Calculated properties

At the r²SCAN level, a freestanding 3.07 nm thick membrane with (111) surface orientation, made of CoSi2 (space group Fm-3m, No. 225) (30 atomic layers, Si termination top and bottom, bulk-truncated d12(Si–Co) = 0.77 Å, ordered F adatoms (8.2 nm⁻²) on the top face only) shows a relaxed interlayer spacing (layers 1 and 2 from the top) of 0.745 Å, a relaxed interlayer spacing (layers 2 and 3 from the top) of 0.530 Å and a relaxed interlayer spacing (layers 3 and 4 from the top) of 1.695 Å.